Simulation summary

KZn2TlSb2 (space group P-3m1) by r2SCAN+rVV10 shifted to the HSE06 gap -> computed absorption onset relative to the band gap 0.45 eV, direct absorption edge (α = 10 μm⁻¹) 1.73 eV, α at 589 nm (direct transitions only) 31 per μm, limiting efficiency of a 0.5-micrometre-thick solar cell based on the direct absorption spectrum 18.3 %
Cs2LaPuS4 (space group P2/m) by r2SCAN+rVV10 shifted to the HSE06 gap -> computed absorption onset relative to the band gap 0.34 eV, direct absorption edge (α = 10 μm⁻¹) 4.02 eV, α at 589 nm (direct transitions only) 0.00 per μm, limiting efficiency of a 0.5-micrometre-thick solar cell based on the direct absorption spectrum 12.8 %
Mn2RhO6 (space group #162) by r2SCAN+U+rVV10 shifted to the HSE06 gap -> computed absorption onset relative to the band gap 0.12 eV, direct absorption edge (α = 10 μm⁻¹) 1.63 eV, α at 589 nm (direct transitions only) 2.1 per μm, limiting efficiency of a 0.5-micrometre-thick solar cell based on the direct absorption spectrum 28.5 %
Na3USn2Se6 (space group C2/m) by r2SCAN+rVV10 shifted to the HSE06 gap -> computed absorption onset relative to the band gap 0.16 eV, direct absorption edge (α = 10 μm⁻¹) 1.94 eV, α at 589 nm (direct transitions only) 13 per μm, limiting efficiency of a 0.5-micrometre-thick solar cell based on the direct absorption spectrum 28.4 %
Pr6Ti2O6S7 (space group #11) by r2SCAN shifted to the HSE06 gap (remark: 4f levels left out) -> computed absorption onset relative to the band gap 0.35 eV, direct absorption edge (α = 10 μm⁻¹) 3.12 eV, α at 589 nm (direct transitions only) 0.020 per μm, limiting efficiency of a 0.5-micrometre-thick solar cell based on the direct absorption spectrum 14.1 %
Na3Sr3Sb2P (space group #189) by r2SCAN+rVV10 shifted to the HSE06 gap -> computed absorption onset relative to the band gap 0.03 eV, direct absorption edge (α = 10 μm⁻¹) 2.37 eV, α at 589 nm (direct transitions only) 3.9 per μm, limiting efficiency of a 0.5-micrometre-thick solar cell based on the direct absorption spectrum 25.6 %
Fe3Pu(BO3)4 (space group C2) by r2SCAN+U shifted to the HSE06 gap -> computed absorption onset relative to the band gap 0.01 eV, direct absorption edge (α = 10 μm⁻¹) 2.63 eV, α at 589 nm (direct transitions only) 0.00 per μm, limiting efficiency of a 0.5-micrometre-thick solar cell based on the direct absorption spectrum 14.5 %
BaBePH (space group #156) by r2SCAN shifted to the HSE06 gap -> computed absorption onset relative to the band gap 0.69 eV, direct absorption edge (α = 10 μm⁻¹) 2.78 eV, α at 589 nm (direct transitions only) 0.00 per μm, limiting efficiency of a 0.5-micrometre-thick solar cell based on the direct absorption spectrum 5.4 %
Tl2MnCl5 (space group #8) by r2SCAN+U+rVV10 shifted to the HSE06 gap -> computed absorption onset relative to the band gap 0.34 eV, direct absorption edge (α = 10 μm⁻¹) 2.27 eV, α at 589 nm (direct transitions only) 0.00 per μm, limiting efficiency of a 0.5-micrometre-thick solar cell based on the direct absorption spectrum 14.2 %
ordered Hg0.5Cd0.5Se (space group #122) by r2SCAN+rVV10 shifted to the HSE06 gap -> computed absorption onset relative to the band gap 0.02 eV, direct absorption edge (α = 10 μm⁻¹) 2.09 eV, α at 589 nm (direct transitions only) 10 per μm, limiting efficiency of a 0.5-micrometre-thick solar cell based on the direct absorption spectrum 21.6 %
K2MgCdAs2 (space group #115) by r2SCAN+rVV10 shifted to the HSE06 gap -> computed absorption onset relative to the band gap 0.08 eV, direct absorption edge (α = 10 μm⁻¹) 2.56 eV, α at 589 nm (direct transitions only) 5.7 per μm, limiting efficiency of a 0.5-micrometre-thick solar cell based on the direct absorption spectrum 29.8 %
RhPS4 (space group #2) by r2SCAN+rVV10 shifted to the HSE06 gap -> computed absorption onset relative to the band gap 0.14 eV, direct absorption edge (α = 10 μm⁻¹) 2.59 eV, α at 589 nm (direct transitions only) 0.00 per μm, limiting efficiency of a 0.5-micrometre-thick solar cell based on the direct absorption spectrum 16.2 %